Computed values

amorphous SiO2 with a methylated surface, used as a model of SiOCH, having 2.8 Si-CH3 and 1.4 OH per square nanometer, inhibitor layer of ethanol (bound by EtOH → C2H5O* + H*, opening a bond of the surface), 1.45 nm² supercell, coverage of 0.7 molecules/nm²; r2SCAN+rVV10 (remark: one patch of a glass that a learned potential made; sensitive to the site; the slab may have a lower form; this layer may not form); highest occupied level of the slab (relative to vacuum): -7.09 eV; lowest unoccupied level of the slab (relative to vacuum): -1.10 eV
a-Si3N4 with 4.3 NH2/nm² and 4.3 NH/nm², etch step (*N)3Si(NH2) + HF(g) → (*N)3SiF + NH3(g) (HF replacing NH2), Si center with Si-N distances of 1.72, 1.75, 1.77 and 1.77 Å before reaction, 1.72 Å bond cleaved, 1.16 nm² simulation cell; r2SCAN+rVV10 (remark: its edge-sharing tetrahedra may be unusually reactive; one patch of a glass that a learned potential made; one site of one small amorphous model; the surface is metastable, as it has a lower form); highest occupied level of the slab (after the step, with any gaseous product gone, relative to vacuum): -4.72 eV; lowest unoccupied level of the slab (after the step, with any gaseous product gone, relative to vacuum): -0.86 eV; change in the cell's outward dipole (after the step, with any gaseous product gone, from the surface before the step): -0.14 e Å